Calculated properties

## diamond cubic Si (space group Fd-3m), B on Si's site next to interstitial Mn, net spin 5 μB at charge +1 and 4 μB at charge 0
HSE06 results
remark: such barriers missed their lab check, and real ones can be far lower
ΔE_b for e⁻ capture (Marcus), initial charge state +1: 0.25 eV
classical hole capture barrier at charge 0 from the configuration coordinate diagram: 1.28 eV
Marcus activation energy for hole capture by the defect in charge state 0: 1.52 eV

## 4H-SiC (space group P63mc), V(C)–P(C) complex, on the hexagonal site of C and the hexagonal site of C, net spin 1 μB at charge 0 and 0 μB at charge -1
HISS results
remark: one charge is never the lowest (negative U); other motions may carry the capture; the carrier moves to other atoms on the way, and a lower barrier may exist; such barriers missed their lab check, and real ones can be far lower
Marcus activation energy for hole capture by the defect in charge state -1: 0.96 eV